DFT results

substitutional Ge on the Zr site in amorphous Ni50Zr50 (averaged over sites) was studied in r²SCAN (remark: this method missed its lab check; a learned potential made the glass; some hops differ from the host atom's; only 1 site gave a value; sites were chosen for an easy hop of the host's atom), where its vacancy-hop activation energy relative to Zr self-diffusion (migration barrier difference minus binding energy) equals 0.18 eV.